Simulation summary

[rev-vdW-DF2] Ga₂BP₃ (No. 36), under uniaxial strain of +1.5% in the [010] direction: theoretical VBM–CBM gap = 1.0 eV